DFT results

- B20 PtAl (space group P213): RPBE//rev-vdW-DF2 enthalpy of formation at 298 K (harmonic approximation) -1.022 eV per atom
- Rh (space group Fm-3m), [111] tensile test under a steady hydrostatic tensile preload of 2 GPa, otherwise free to deform, stress and strain zeroed after preloading: r²SCAN (remark: run without spin, though a magnetic state lies lower at the highest stress; past the first instability in r2SCAN) true stress at 10% tensile strain 30.9 GPa, true stress at 12.5% tensile strain 34.3 GPa, true stress at 15% tensile strain 36.3 GPa, true stress at 17.5% tensile strain 37.5 GPa, true stress at 20% tensile strain 38.0 GPa, true stress at 22.5% tensile strain 37.8 GPa
- c-In2O3, V_{In}, charge -3, on the In site with 6 O at 2.18 Å, atom: O with 3 In at 2.04 to 2.13 Å, 2.5 Å from the defect: HSE06 ΔSCF on r2SCAN geometries (remark: such values missed their lab check) ΔBE(O 1s) vs. defect-free bulk -1.81 eV
- the aqueous equilibrium [Ni(H2O)6]²⁺ + C3H3N2⁻ ⇌ [Ni(C3H4N2)(OH)(H2O)4]⁺ + H2O, ligand, in any protonation state: imidazole: ωB97M-V/SMD//B3LYP-D4 with no outer waters (remark: this method missed its lab check; the method's mean absolute error on like measurements is 8.1 log units) log10 of the complex formation constant at 25 °C 10.3, standard free energy of reaction (ΔG°_r, 25 °C) -58.6 kJ/mol
- amorphous InGaZnO4 with 6.9 OH per nm², reaction O-SiH3* + H2O → O-SiH2(OH)* + H2 (co-reactant's ligand exchange; following O-H* + SiH3(NiPr2) → O-SiH3* + HNiPr2; the grafted Si is bonded to one O of the surface), 1.16 nm² cell: r2SCAN+rVV10 (remark: one patch of a glass that a learned potential made) lower bound on the imaginary vibrational wavenumber of the transition state 131 cm-1
- amorphous SiO2 with 4.1×10¹⁴ OH/cm², MoO2Cl2 adsorbed on a full inhibitor layer of pinacolborane (bound by HBpin + H* → BC6H12O2* + H2; 2.8 per nm²), less one molecule per cell,, A = 1.45 nm², P = 10 Pa: transition-state theory on r2SCAN+rVV10 (remark: not checked against measurements; one patch of a glass that a learned potential made; the slab has a lower form; with estimated vibrations) lg θeq for molecular adsorption at 400 °C, with no reactions considered -8.6
- clean RuAl(110) surface, C atom (bonded to H and 2 C, and to Ru of the surface) of intact adsorbed acetylacetone (enol), 1.00 nm⁻² coverage: PBEsol ΔSCF on r2SCAN+rVV10 geometries (remark: its lab check passed, but had no case like this) binding energy of the C 1s photoemission line (zero at the Fermi level, calibrated using one measured line) 284.41 eV
- CO adlayer on Si-terminated MnP-type RhSi(011) (b < a < c), supercell area of 1.58 nm²: rev-vdW-DF2 (remark: not checked against measurements; lies above a mixture of thinner and denser layers in rev-vdW-DF2) mean adsorption energy per adsorbate at 7.6 per nm² (negative values mean binding) -1.04 eV
- Pca2₁ HfO2 with 3.12% Sc on cation sites and 1.56% H on anion sites, cell and ions relaxed to zero stress, single Hf31ScO63H SQS cell: HSE (remark: not checked against measurements) calculated energy gap (counting any defect levels) 6.0 eV
- h-BN, Pd_{i}: DD-RSH-CAM minimum Pd–N interatomic distance in charge state +2 2.32 Å, minimum Pd–N interatomic distance in charge state +1 2.12 Å, minimum Pd–B interatomic distance in charge state 0 2.12 Å, minimum Pd–B interatomic distance in charge state -2 2.14 Å
- Pb (space group Fm-3m), surface step with line direction [011] on the (100) plane, no reconstruction, monolayer-high, from the (9 -1 1) vicinal surface with 15.7 Å wide terraces: r2SCAN+rVV10 on rescaled PBEsol geometries (remark: this method missed its lab check; not converged with the slab's thickness or the k-mesh) formation energy per step-edge period 80 meV, step energy per unit length 22.7 meV/Å
- dissociative electron attachment to gas-phase CHF3 yielding H⁻ and CF3: PBE0-D3(BJ)//ωB97X-D3(BJ) (remark: not checked against measurements) thermochemical onset at 0 K 3.74 eV
- amorphous HfO2 bearing 6.7 fluorine atoms per square nanometer, reaction F* + aniline → NHPh* + HF, surface cell area 1.19 nm²: rev-vdW-DF2//r2SCAN+rVV10 (remark: r2SCAN+rVV10 missed its lab check on barriers; includes a rearrangement of the surface; one patch of a glass that a learned potential made; the slab has a lower form) barrier height measured from the adsorbed state 2.18 eV
- baddeleyite (ZrO2), H_{i}-F_{i} complex, C1 geometry, q = +1: RPBE at r2SCAN's lattice H-O bond distance at the defect site 0.976 Å, H···A distance (A = nearest acceptor faced by the defect H, here O) 1.893 Å, length of the shortest F–O bond at the defect center 2.202 Å
- amorphous Al2O3 (7.2 OH per nm²) that has undergone O-H* + MoOCl4 → O-MoOCl3* + HCl, H2 adsorbed, surface cell area 1.11 nm²: rev-vdW-DF2//r2SCAN+rVV10 (remark: not checked against measurements; one patch of a glass that a learned potential made; the slab has a lower form) energy change on adsorption of the intact molecule (negative if bound) -0.11 eV
- clean (001) surface of GaAs in the c(4×4)β structure, reaction PH2C(CH3)3(g) → PHC(CH3)3* + H* (dissociative adsorption) at the two atoms of one dimer (bare As and bare As), mid-block dimer, 1.28 nm² periodic cell: r2SCAN+rVV10 (remark: this method missed its lab check on barriers; other bonds change too) barrier for the reverse reaction 0.52 eV
- beta-Si3N4, V_{N}-Al_{Si} complex, minimum-energy configuration at every charge state: r²SCAN (remark: not checked against measurements) lowest principal value of the force dipole tensor at defect charge q = 0 (positive when it dilates the crystal) -3.6 eV, intermediate eigenvalue of the elastic dipole tensor in charge state 0 (positive for lattice expansion) 0.1 eV, largest eigenvalue of the defect force-dipole tensor at charge 0 (positive when the defect expands the lattice) 3.7 eV
- isolated neutral Mg–Ir atom pair, head-on approach along the lowest potential curve found, at the stated c.m. energy: scalar-relativistic Hartree-Fock (remark: not checked against measurements; lacks spin-orbit coupling, which matters here) distance of closest approach at 1 eV 2.071 Å, distance of closest approach at 3 eV 1.885 Å, distance of closest approach at 10 eV 1.591 Å, distance of closest approach at 30 eV 1.304 Å, distance of closest approach at 100 eV 1.021 Å
- α-PbO2-structured TiO2 with 2 Y replacing Ti and 1 vacant O site for every 8 formula units, lowest in energy of the arrangements tried, cell shape and volume relaxed, space group P1: HSE06 on r2SCAN+rVV10 geometries (remark: not checked against measurements; the α-PbO2-type cell is probably only metastable; the α-PbO2-type cell is partly reconstructed; the α-PbO2-type cell's phonons weren't tested) calculated energy gap 4.6 eV
- reaction Ti(CH3CH(CH2)CH3)Cl3* + H* → TiCl3* + CH3CH(CH3)CH3* on Al-terminated γ-TiAl(110): rev-vdW-DF2 (remark: this method puts whole depositions too far uphill) reaction energy E_rxn, non-interacting separate adsorbates 0.13 eV
- amorphous 10:1:1 indium-gallium-zinc oxide, O atom (bonded to 4 In; 3.24 Å from the defect) at an O vacancy holding one H (charge -1; as H on metal; the missing O was bonded to 4 In; nearest metals In at 2.2 Å, In at 2.2 Å, In at 2.2 Å, In at 2.3 Å and In at 3.6 Å): HSE06 on r2SCAN geometries (remark: such values missed their lab check; a learned potential made the glass; it may ionize in a larger cell; metals trap two of the electrons, and in HSE06 such forms are almost never as stable as charge +1) NQCC C_Q for ¹⁷O 0.58 MHz
- Ta/W(110) surface alloy with 0.25 ML Ta in the top layer: r2SCAN+rVV10 (remark: the added element's arrangement is assumed) work function φ 4.9 eV
- polar orthorhombic (Pca21) Hf0.5Zr0.5O2 with Sc on 12.5% of the cation sites and Nb on 12.5% of the cation sites, stress-free, one quasi-random Hf12Zr12Sc4Nb4O64 cell, uniform polarization reversal with oxygen crossing the cation planes, through Pbcm: r2SCAN+rVV10 (remark: not checked against measurements) transition-state energy for polarization switching, relative to the initial polar state 132.4 meV per formula unit, energy difference between the reversed and initial states at fixed dopant positions 1.2 meV per formula unit, Ps = ΔP/2 along the c axis 67.3 μC/cm²
- gas-phase dissociative ionization e⁻ + SeH(NMe2) → Se(NMe2)⁺ + H + 2 e⁻: B2GP-PLYP-D3(BJ)//ωB97X-D3(BJ) (remark: not checked against measurements) thermochemical onset at 0 K 10.26 eV
- reaction [HfCl5(H2O)]⁻ + Cl⁻ ⇌ [HfCl6]²⁻ + H2O in aqueous solution: ωB97M-V/SMD//B3LYP-D4 with 12 explicit outer waters plus a DLPNO-CCSD(T) correction found without them (remark: the same calculation in ωB97M-V/SMD missed its lab check; the method's mean absolute error on like measurements is 2.3 log units) log10 of the complex formation constant at 25 °C -5.8
- RuO(chd) adsorbed on Ru(10-11), chd: 1,3-cyclohexadiene: rev-vdW-DF2 (remark: this method missed its lab check) formation energy referenced to solid Ru and gas-phase CH4, H2O and H2 4.41 eV
- zinc-blende SiGe (space group F-43m), B on Ge's site next to a vacancy of Si, an ordered alloy, charge 0, spin 1/2, about Cs symmetry, nucleus: Si with 4 Ge at 2.40 to 2.41 Å, 6.06 Å from the atom with the most spin: HSE integrated spin magnetization in the atom's Voronoi volume 0.015 electrons, local s-channel spin population (PAW-sphere projection) 0.001 electrons, l = 1 component of the spin population in the atom's PAW sphere 0.005 electrons
- Cl-atom loss on electron ionization of gaseous CFCl2Br (products: CFClBr⁺ + Cl + 2 e⁻): r2SCAN-D4//ωB97X-D3(BJ) thermochemical onset at 0 K 11.15 eV
- Li_Ti in a-TiN, mean across local environments, one per site: RPBE on r2SCAN geometries (remark: not checked against measurements; a learned potential made the glass; some hops end in hardly any well; sites were chosen for an easy hop of the host's atom) migration energy for exchange with a neighbouring Ti vacancy 0.09 eV, Q − Q_self for the vacancy hop, with Ti as the self-diffusing atom (barrier difference less binding) -0.79 eV
- missing Si atom near the interface of SiO2 with Si(001) (model 3), 3.3 Å inside the Si as measured from interface 2, site with 4 bonds to Si, EF = 0 (VBM of Si), relative to elemental Si: HSE (remark: one site in one model; a nearby site is lower; a lower state of another sort isn't counted; includes a wider rearrangement of the stack; not checked against measurements) formation energy, charge state -1 4.58 eV
- Zn(C2H5)2 adsorbed on Zn-precovered Ir(111) with 15.5 Zn atoms per nm², supercell area of 1.03 nm²: optB88-vdW//rev-vdW-DF2 (remark: the same calculation in rev-vdW-DF2 missed its lab check on clean surfaces; an adsorbed state may be short-lived; it may split as it lands) shift in adsorption energy vs. the clean surface (positive if weaker) 1.24 eV
- gas-phase dissociative electron attachment e⁻ + La(iPr-fmd)2 → La(iPr-fmd) + iPr-fmd⁻, iPr-fmd: N,N'-diisopropylformamidinato: B2GP-PLYP-D3(BJ)//ωB97X-D3(BJ) (remark: not checked against measurements; a ground state's spin is unsure) thermochemical onset at 0 K 2.86 eV